| formula | space group | system | method | remark | result |
|---|---|---|---|---|---|
| TiC | Fm-3m | interstitial H, most stable site, H next to 1 C, H taken from H2 gas | DFT (r2SCAN) | not checked against measurements | solution energy (without zero-point energy) 0.95 eV; solution energy (with zero-point energy) 1.12 eV |
| amorphous Si2N2O network | - | one H2O molecule, lowest-energy solute site in one amorphous cell, centred 3.14 Å from the nearest atom of the solute-free host, minimum solute–host separation r(H–N) = 2.48 Å | PBE0-D3(BJ) on r2SCAN+rVV10 geometries | not checked against measurements; a learned potential made the glass; for the intact gas, which may also react with the glass | solution energy (from the free gas, negative if bound) -0.56 eV |
| AlTiN2 | I41/amd, No. 141 | one F atom captured by the Al monovacancy, F next to 1 Al and 2 Ti and 4 N, one Ti atom moved from its own site to a site of Al, including the vacancy's formation, F taken from F2 gas, removed Al referred to the pure element | PBEsol on rescaled r2SCAN geometries | not checked against measurements | solution energy (without zero-point energy) 2.27 eV; solution energy (with zero-point energy from r2SCAN) 2.32 eV |
| Na atom dissolved interstitially in amorphous TiO2 | - | total charge +1, EF halfway between the band edges, sample mean over cells with the metal at each cell's lowest-energy site | DD-PBE0 on r2SCAN geometries | not checked against measurements; a learned potential made the glass | solution energy (against a free Na atom) -4.25 eV |